Computed values

We ran ωB97M-V//r²SCAN+rVV10 with a CCSD(T) cluster correction on the etch step (*O)3Si(CH3) + HF(g) → (*O)3SiF + CH4(g) (HF replacing CH3) on α-cristobalite SiO2(101) with 4.9 Si-CH3 per nm² (lateral cell area of 1.63 nm²) (remark: not checked against measurements) and found that its adsorption energy before reaction (negative if bound) is -0.39 eV, its reaction energy ΔE = E(separated products) − E(separated reactants) is -1.64 eV, its energy change from the separated reactants to the products as adsorbed, desorption not included is -1.72 eV and its reaction energy of the product desorption step is 0.07 eV.
When a bilayer of WSSe (S-W-Se from the bottom) in AbA CaC stacking (stacking order: bottom → top, anions: uppercase) is calculated with LDA (remark: not checked against measurements), the valence band edge referenced to the upper vacuum level is -4.574 eV and the CBM energy referenced to the top-surface vacuum level is -3.572 eV.
We ran PBEsol on HSE06 geometries on N on O's site next to Zn on Ga's site in InGaZnO4 in P2/m (Ga and Zn ordered in rows, charge +3, spin 1/2, on the O site with 1 Ga and 3 In at a mean 2.15 Å, about C1 symmetry, nucleus: O with 1 N at 1.35 Å and 3 Zn at 2.07 to 2.19 Å, 1.35 Å from the atom with the most spin) and found that its Fermi contact hyperfine coupling a<sub>iso</sub> of ¹⁷O is -6.90 MHz, its oxygen-17 anisotropic hyperfine constant b, defined by A∥ = a + 2b is -22.1 MHz, its ¹⁷O quadrupole coupling constant is -10.4 MHz and its net unpaired spin inside the atomic Voronoi polyhedron is 0.124 electrons.
We ran RPBE on r²SCAN geometries on one impact of a neutral 35 eV Ar atom on bare m-HfO<sub>2</sub>(-111) surface (incident along the normal, aimed at a point 0.1 Å from the middle of the widest gap between the top atoms, on a line that passes 0.30 Å from O 2.0 Å below the top and 1.78 Å from Hf 1.5 Å below the top, slab at 0 K) (remark: not checked against measurements; one trajectory, not a mean) and found that its post-impact energy of the relaxed slab and all species leaving it, kinetic energy excluded, with respect to the original slab and the isolated projectile is 2.85 eV.
When adsorbed CH<sub>3</sub>I on silicon-terminated MoSi<sub>2</sub>(10-11) (hexagonal polymorph) is calculated with r²SCAN+rVV10//rev-vdW-DF2 (remark: the same calculation in rev-vdW-DF2 missed its lab check), the ΔE<sub>ads</sub> (negative for stable adsorption) is -0.52 eV and the ΔE<sub>form</sub> with CH<sub>4</sub>, HI and H<sub>2</sub> gases as the energy reference is 0.21 eV.
We ran LAK + Landauer transport on S at the symmetric Σ11 (332)[1-10] tilt GB in face-centered cubic Cu (interstitial solute, areal density 3.34 nm⁻²) (remark: the same calculation in r2SCAN missed its lab check on pure metals' clean boundaries; may not be converged) and found that its added area-specific resistance vs. the undoped boundary is 0.294 fΩ m², its resistance-area product is 0.480 fΩ m², its ⟨R⟩, average electron reflection probability is 35.0 % and its area-normalised Landauer conductance, G/A is 0.7286 ×10¹⁵ S/m².
When gaseous IrBr (name: iridium monobromide) is calculated with ωB97M-V//ωB97X-D3(BJ) (remark: not checked against measurements; includes a large, rough spin-orbit shift), the vertical first electron affinity is 1.63 eV.
When the aqueous reaction HBr + Al(OH)2(SbH2)(H2O) → AlBr(OH)2(H2O) + SbH3 (undissociated molecules at 1 mol/L in pure water, no explicit solvent) is calculated with r²SCAN-D4/SMD//B3LYP-D4 (remark: checked against only a few measurements), the Δ<sub>r</sub>G(25 °C) is -123.1 kJ/mol.